Computed values

We ran r2SCAN on Al2Ir [I41/amd] (on the lattice of Al2Cu) and found that its average DOS within approximately ±0.2 eV of the Fermi level is 0.338 states/eV per atom.

We ran PBEsol on cubic Laves phase CaNi2 and found that its VRH Poisson's ratio is 0.301, its polycrystalline longitudinal sound velocity is 5.350 km/s, its polycrystalline shear wave velocity is 2.854 km/s and its Debye temperature Θ_D from the average sound velocity is 387.4 K.